Formula; System; Method; Remark; Energy of the crystal that it was cut from relative to the bulk monoclinic (P21/c) phase [meV per cation]
T-phase (P42/nmc) HfO2 (001) film with 6 layers of metal ions and vacuum on both sides; hkl in the 3.6 × 3.6 × 5.2 Å cell setting, O → 2 F substitution at a coverage of 2 per 25 Å² on each surface; r²SCAN on r²SCAN+rVV10 geometries; not checked against measurements; 147.5